Computed values

At the r2SCAN+rVV10 level, the reaction O-H* + (O)2InMe* → (O)3In* + CH4 (later ligand exchange; following O-H* + InMe3 → O-InMe2* + CH4 and then O-H* + O-InMe2* → (O)2InMe* + CH4; the grafted In is bonded to two O of the surface) on amorphous SiO2 with a surface OH concentration of 4.1 per nm² (surface cell area 1.45 nm²) (remark: not checked against measurements; may be largely strain; one patch of a glass that a learned potential made) shows an overall reaction energy, products separated of 0.45 eV.
According to optB88-vdW//rev-vdW-DF2, the reaction Ir(MeCp)* → Ir* + (MeCp)* on Ir(111) (remark: this method puts whole depositions too far uphill) has a Δ_rE for separately adsorbed species of 0.75 eV.
At the RPBE//rev-vdW-DF2 level, the step HF* + O* → OH* + F* on the (110) facet of W (remark: not checked against measurements) shows a Δ_rE for separately adsorbed species of -0.15 eV.
At the r2SCAN+rVV10 level, the reaction MoCl5 → MoCl4* + Cl* on pristine TiC(100) (1.21 nm² surface unit cell) (remark: not checked against measurements) shows a ΔE, separated reactants → adsorbed products of -4.68 eV.
At the rev-vdW-DF2 level, the reaction ZnCl* + H* → Zn* + HCl* on Mo(110) (remark: this method puts whole depositions too far uphill) shows a Δ_rE for separately adsorbed species of 1.85 eV.
At the optB88-vdW//rev-vdW-DF2 level, the transformation of surface-bound Mo(NH2)Br3 into surface-bound Mo(HBr)(NH)Br2 on the Mo/N-terminated (001) facet of β-phase Mo2N (remark: this method puts whole depositions too far uphill) shows a Δ_rE for separately adsorbed species of 2.35 eV.
At the RPBE//r2SCAN+rVV10 level, the reaction imidazole → N2C3H3* + H* (by N-H scission) on bare Cu(111) slab (0.88 nm² surface unit cell) (remark: not checked against measurements) shows an energy change from isolated reactants to adsorbed products, surface annealed of 1.17 eV.
According to ωB97M-V//r2SCAN+rVV10, the etch step *HfBr2 + HBr(g) → *HfBr2-Br + H (on 1 O) (HBr splitting its H-Br bond; once the site has reacted with 2 HBr) on bare m-HfO2(001) surface (surface unit cell of 1.06 nm²) (remark: not checked against measurements; other bonds change too; the product isn't quite the equation's; the surface is metastable, as it has a lower form) has a ΔE_rxn (separated reactants → product) of -1.49 eV.